The reaction O-H* + Si(NCO)4 → O-Si(NCO)3* + HNCO on amorphous SiO2 surface with an OH density of 4.1 nm⁻² (surface cell area 1.45 nm²) was studied in r2SCAN+rVV10 (remark: one patch of a glass that a learned potential made; the slab has a lower form), where its Bader charge of the reacting Si atom at the transition state equals 3.31 e and its Bader charge of the reacting N atom at the transition state equals -1.65 e.